## Ir2Ta2La (I4/mmm)
HSE06 results
density of states within about 0.4 eV of the Fermi level: 0.501 states/eV per atom

## ordered In0.5Ga1.5NAs (Pm), neutral As(i), supercell size: 32 atoms
BEEF-vdW results
density of states within about 0.4 eV of the Fermi level: 0.159 states/eV per atom

## Hf4BaS8 (R-3m), neutral V(S) (site 1 of 2), supercell size: 26 atoms
HSE06 results
density of states within about 0.4 eV of the Fermi level: 0.334 states/eV per atom

## ordered Sn0.375Si0.125Ge0.5 (Amm2)
r2SCAN+D3(BJ) results
density of states within about 0.4 eV of the Fermi level: 0.068 states/eV per atom

## Bi3La8Te4Se (R-3m)
PBEsol results
density of states within about 0.4 eV of the Fermi level: 0.554 states/eV per atom

## La6SiP2S3 (C2/m), neutral P(S) (site 1 of 2), supercell size: 36 atoms
PBEsol results
remark: doubtful: it relaxed to a cell whose proportions differ from the given one's by over 8%
density of states within about 0.4 eV of the Fermi level: 0.338 states/eV per atom

## IrBaGe (P213), Ca(Ba), 1 out of 8
PBEsol results
density of states within about 0.4 eV of the Fermi level: 0.536 states/eV per atom

## Pt5Fe3 (P2/m)
r2SCAN results
density of states within about 0.4 eV of the Fermi level: 0.604 states/eV per atom
largest spin moment on one atom: 3.394 μB

## AuSrP (I-4m2), neutral P(Au), supercell size: 30 atoms
SOGGA results
density of states within about 0.4 eV of the Fermi level: 0.284 states/eV per atom

## AuAgBa2As2 (P-6m2)
PBEsol results
density of states within about 0.4 eV of the Fermi level: 0.122 states/eV per atom

## CoUBa2O6 (Fm-3m)
PBEsol results
remark: doubtful
density of states within about 0.4 eV of the Fermi level: 0.498 states/eV per atom
spin polarisation near the Fermi level: -63.16 %

## InCuBa3 (C2/m), neutral V(Cu), supercell size: 30 atoms
HISS results
density of states within about 0.4 eV of the Fermi level: 0.843 states/eV per atom

## Nb2TeSeS2 (Pm)
r2SCAN+D3(BJ) results
density of states within about 0.4 eV of the Fermi level: 0.708 states/eV per atom

## InRh8Ca3 (R3m), Pd(Rh) (site 2 of 4), 1 out of 32
HSE06 results
density of states within about 0.4 eV of the Fermi level: 0.587 states/eV per atom

## D022 Al3V (I4/mmm)
HISS results
density of states within about 0.4 eV of the Fermi level: 0.189 states/eV per atom

## CoRuY2Si2 (P-4m2)
HISS results
density of states within about 0.4 eV of the Fermi level: 0.354 states/eV per atom

## La2Rh4GaSn3 (C222)
HSE06 results
density of states within about 0.4 eV of the Fermi level: 0.540 states/eV per atom

## InCu3O6 (Cmmm), Zn(Cu) (4-fold site), 1 out of 9
PBEsol results
density of states within about 0.4 eV of the Fermi level: 0.607 states/eV per atom
spin polarisation near the Fermi level: 0.00 %
net spin moment of the cell: 1.251 μB
largest spin moment on one atom: 0.174 μB

## Al3Ni2Ru3Ti2 (P4mm), neutral V(Ti) (next to 1 Al, 8 Ru and 5 Ti), supercell size: 40 atoms
optB88-vdW results
density of states within about 0.4 eV of the Fermi level: 0.466 states/eV per atom

## La2AsTe (P4/mmm), neutral Te interstitial, 32-atom cell
OFR2 results
density of states within about 0.4 eV of the Fermi level: 0.422 states/eV per atom

## Zr5ScN6 (C2/m), Hf(Zr) (site 3 of 3), 1 out of 15
r2SCAN results
density of states within about 0.4 eV of the Fermi level: 0.295 states/eV per atom

## HfTe3 (P21/m), Na(Hf), 1 out of 8
HSE06 results
density of states within about 0.4 eV of the Fermi level: 0.269 states/eV per atom

## Y6Bi2Sb3Te (C2/m), neutral Sb interstitial, 36-atom cell
r2SCAN+D3(BJ)-ATM results
density of states within about 0.4 eV of the Fermi level: 0.233 states/eV per atom

## Pt7Cu5 (C2), Ni substituting for Pt (site 3 of 5), 1 in 21
r2SCAN+rVV10 results
density of states within about 0.4 eV of the Fermi level: 0.890 states/eV per atom